First-principles data

We ran r2SCAN meta-GGA on Ni_Fe in NbFeB4 (P6/mmm) (on 1 of 4 sublattice sites) and found that its density of states within about 0.4 eV of the Fermi level is 0.319 states/eV per atom.

We ran HSE06 hybrid DFT on neutral Zn_i in BaSrZn2 (R3m) (supercell size: 28 atoms) and found that its density of states within about 0.4 eV of the Fermi level is 0.791 states/eV per atom.

When LaNb26C27 (Fm-3m) is calculated with DFT (PBEsol), the density of states within about 0.4 eV of the Fermi level is 0.371 states/eV per atom.

We ran rev-vdW-DF2 on neutral V_Se (site 3 of 4) in TaW3Se8 (Pmm2) (supercell size: 24 atoms) and found that its density of states within about 0.4 eV of the Fermi level is 0.211 states/eV per atom.

When Zr2TiNbN4 (P4mm) is calculated with r²SCAN+SOC, the density of states within about 0.4 eV of the Fermi level is 0.369 states/eV per atom.

When Pd_Pt in Mg4IrPtAl2 (P-6m2) (on 1 of 4 sublattice sites) is calculated with r²SCAN+SOC, the density of states within about 0.4 eV of the Fermi level is 0.418 states/eV per atom.

We ran r2SCAN meta-GGA on Pd_Au (8-fold site) in Ca2Au3Zn4Sn (C222) (on 1 of 9 sublattice sites) and found that its density of states within about 0.4 eV of the Fermi level is 0.386 states/eV per atom.

When Ti2RuCoSi2 (Pmn21) is calculated with mTASK, the density of states within about 0.4 eV of the Fermi level is 0.567 states/eV per atom.

When NbV5 (P2/m) is calculated with WC, the density of states within about 0.4 eV of the Fermi level is 1.564 states/eV per atom.

We ran DFT (PBEsol) on neutral Nb_Fe (site 2 of 3) in Ta2NbFe9 (R-3m) (supercell size: 36 atoms) and found that its density of states within about 0.4 eV of the Fermi level is 1.217 states/eV per atom, its spin polarisation near the Fermi level is -6.54 %, its net spin moment of the cell is 21.33 μB and its largest spin moment on one atom is 1.520 μB.

When Si_Sb (site 2 of 3) in Ga4PSb3 (R3m) (on 1 of 12 sublattice sites) is calculated with r²SCAN+SOC, the density of states within about 0.4 eV of the Fermi level is 0.124 states/eV per atom.

When Cu6InGa (P-6m2) is calculated with HISS, the density of states within about 0.4 eV of the Fermi level is 0.226 states/eV per atom.

We ran AM05 on a neutral Zn vacancy (site 2 of 2) in NiCu7Zn4 (P-1) (24-atom cell) and found that its density of states within about 0.4 eV of the Fermi level is 0.357 states/eV per atom.

When neutral V_Al (next to 6 Al and 6 Nb) in Nb2MoAlC2 (P3m1) (supercell size: 48 atoms) is calculated with DFT (PBEsol), the density of states within about 0.4 eV of the Fermi level is 0.455 states/eV per atom.

When Cd_In in SrHg2In2 (I4/mmm) (on 1 of 10 sublattice sites) is calculated with r2SCAN meta-GGA, the density of states within about 0.4 eV of the Fermi level is 0.378 states/eV per atom.

When a neutral Co-on-Ge antisite (9-fold site) in La2CoGe2 (C2/m) (30-atom cell) is calculated with r2SCAN meta-GGA, the density of states within about 0.4 eV of the Fermi level is 0.662 states/eV per atom, the spin polarisation near the Fermi level is -30.48 %, the net spin moment of the cell is 5.728 μB and the largest spin moment on one atom is 1.567 μB.

We ran SG4 on neutral Ca_Zn (7-fold site) in Ca2Zn6Si3 (P31m) (supercell size: 33 atoms) and found that its density of states within about 0.4 eV of the Fermi level is 0.256 states/eV per atom.

We ran OFR2 on NbPdCu4 (F-43m) and found that its density of states within about 0.4 eV of the Fermi level is 0.539 states/eV per atom.

When Ta2CoIrGe2 (Cmm2) is calculated with optPBE-vdW (remark: doubtful: the average over energy may be far from the value at the Fermi level itself, and can even change the other way), the density of states within about 0.4 eV of the Fermi level is 0.510 states/eV per atom.

When a neutral O interstitial in Mg3Y3PdCuAl (P3) (27-atom cell) is calculated with PBEsol+U, the density of states within about 0.4 eV of the Fermi level is 0.683 states/eV per atom.

We ran MS0 on Co_Hf (10-fold site) in Hf3Te2 (I4/mmm) (on 1 of 15 sublattice sites) and found that its density of states within about 0.4 eV of the Fermi level is 0.485 states/eV per atom, its spin polarisation near the Fermi level is 3.41 %, its net spin moment of the cell is 2.102 μB and its largest spin moment on one atom is 1.859 μB.

When neutral H_i in TiNb2Al2 (P4/mbm) (supercell size: 30 atoms) is calculated with r2SCAN meta-GGA, the density of states within about 0.4 eV of the Fermi level is 0.638 states/eV per atom.

When a neutral Zn vacancy (site 4 of 4) in YSc3Zn8 (P3m1) (36-atom cell) is calculated with HSE06 hybrid DFT, the density of states within about 0.4 eV of the Fermi level is 0.552 states/eV per atom.

We ran HSEsol on SrGa6 (P4/mmm) and found that its density of states within about 0.4 eV of the Fermi level is 0.251 states/eV per atom.